Computed values

Ti (space group P63/mmc)
functional: r²SCAN
volume-normalized absorption cross section of a small nanosphere in water (400–700 nm): 14 μm²/μm³
volume-normalized absorption cross section of a small nanosphere in water (700–1350 nm): 4.8 μm²/μm³

Ti3NbIn (space group Cmcm, no. 63)
functional: r²SCAN
minimum titanium–niobium bond distance d_min: 2.69 Å
minimum titanium–indium bond distance d_min: 2.91 Å
Ti–Ti nearest-neighbor distance: 2.95 Å

Cs2CuMgCl5 (space group Cmc2_1, no. 36)
functional: r2SCAN+rVV10
Mg quadrupolar coupling constant CQ (absolute value): 5.83 MHz
highest pure quadrupole resonance frequency of magnesium: 1.64 MHz

La8CoRuPt2 (space group P2/m)
functional: r²SCAN
second-order elastic constant C11: 21.1 GPa
second-order elastic constant C12: 28.7 GPa
second-order elastic constant C13: 21.6 GPa
second-order elastic constant C22: 66.7 GPa
second-order elastic constant C23: 35.1 GPa
second-order elastic constant C33: 71.0 GPa

La5Al2 (space group Ibam)
functional: r²SCAN
optical dielectric constant (real part, 633 nm): -8.7
imaginary permittivity ε″ at 633 nm: 26

Y8PtAg2 (space group C2/m, no. 12)
functional: r²SCAN
Y 4d electron count per atom (filled states): 2.1
normalized first moment of the occupied Y 4d projected density of states about EF: -1.40 eV
Pt 5d electron count per atom (filled states): 8.9
normalized first moment of the occupied Pt 5d projected density of states about EF: -3.75 eV
Ag 4d electron count per atom (filled states): 9.7
normalized first moment of the occupied Ag 4d projected density of states about EF: -5.28 eV

LiB2PO6 (space group C2/c, no. 15)
functional: r2SCAN shifted to the HSE06 gap
refractive index n (λ → ∞): 1.62
electronic dielectric constant: 2.63
refractive index n (λ = 589 nm): 1.63
long-wavelength birefringence: 0.009
birefringence (λ = 589 nm): 0.009
Abbe coefficient: 100

FrCuGaF6 (space group Imma, no. 74)
functional: r²SCAN
electron DOS effective mass: 11 mₑ
electron effective density of states (Nc) at 300 K: 8.7e+20 per cm³
energy distance to the next-lowest conduction band with the same spin orientation: 2.89 eV
effective mass of a hole (m*h): 22 mₑ
hole DOS mass mdh: 12 mₑ
valence band effective density of states Nv at 300 K: 1e+21 per cm³